1. a-Co$_{78}$B$_{16}$Cr$_{6}$: r²SCAN (remark: a learned potential made the glass) density 8.307 g/cm³, mean coordination 12.3, mean bond length 2.440 Å, formation energy 0.0729 eV/atom
2. non-crystalline Se$_{69}$Ge$_{31}$: r²SCAN+rVV10 (remark: a learned potential made the glass) density 4.140 g/cm³, Young's modulus 15.5 GPa, mean coordination 2.62, mean bond length 2.378 Å, formation energy -0.183 eV/atom